Compound, Symmetry, Case, experiment, Method, Remark, Result
rhombohedral AgTaSb₂S₆, #166, -, -, r²SCAN+rVV10, -, volume 27.1 Å³/atom
tetragonal vanadium antimonate, #109, -, VSbO4 (P42/mnm): density = 5980 kg/m³, r²SCAN+U, -, density 5.94 g/cm³; energy above competing phases -18 meV/atom
orthorhombic NbCuSiSb, #63, -, -, r²SCAN+rVV10, -, volume 17.9 Å³/atom
hexagonal Sc₃AlC₂OF₂, #186, -, -, r²SCAN, -, formation energy -2.32 eV/atom
orthorhombic TiGe₃, #63, -, -, r²SCAN, -, formation energy -0.18 eV/atom
monoclinic Bi₂TeSe₆, #5, -, -, r²SCAN+rVV10, -, density 6.64 g/cm³; energy above competing phases 13 meV/atom; cohesive energy 2.88 eV/atom; states at Fermi level 0.04 per eV per atom
orthorhombic Li₂NiN, #63, "double counting: fixed, bands: r2scan, kelvin: 600", -, "r²SCAN+DMFT at 600 K with a fixed double counting, paramagnetic", -, paramagnet's gap by DMFT 0.0 eV; paramagnet's largest lasting local moment along one axis by DMFT 0.21 μB; largest instantaneous local moment along one axis by DMFT 1.05 μB
monoclinic molybdenum ferrite, #12, -, -, r²SCAN+U, -, magnetisation with spins free to turn 0.09 T; net moment per magnetic atom with spins free to turn 0.20 μB
monoclinic Pd₂SnRuTe₆, #14, spin-paired calculation, -, r²SCAN+rVV10, -, formation energy -0.33 eV/atom
Mn2RuP3, Pnma, -, -, r²SCAN, -, bulk modulus 122 GPa
LaTiAs2, P21/m, -, -, r²SCAN+rVV10, the magnetic order is undecided, largest atomic moment 0.67 μB; magnetisation 0.10 T; size of the spin polarisation at Fermi level 62 %
orthorhombic LaCo₄Ru, #65, -, -, r²SCAN, -, bulk modulus 141 GPa
rhombohedral Sc₂CS, #166, -, -, HSE06, -, computed least direct gap 1.08 eV
Mn2Fe4O9, C2/c, -, -, r²SCAN+U, -, computed least direct gap 1.03 eV
hexagonal RbVF₃, #194, -, -, HSE06, -, computed least direct gap 3.88 eV
orthorhombic NaCoC, #64, "double counting: fixed, kelvin: 600", -, "r²SCAN+DMFT at 600 K with a fixed double counting, paramagnetic", -, paramagnet's gap by DMFT 0.0 eV; mass enhancement by DMFT 1.21